Zn$_2$La$_2$S$_5$ (Pbam), non-spin-polarized by r2SCAN+rVV10 -> density 4.88 g/cm³, cohesive energy 4.81 eV/atom
VCaO$_3$F (P2$_1$/m) by r2SCAN meta-GGA -> volume 14 Å³ per atom
Pt$_5$Sr$_3$Ba (Pbcm) by r2SCAN meta-GGA -> energy above competing phases 10 meV/atom, cohesive energy 4.89 eV/atom
MoPNSe$_3$ (Pm) by r2SCAN+rVV10 -> energy of formation -0.4 eV per atom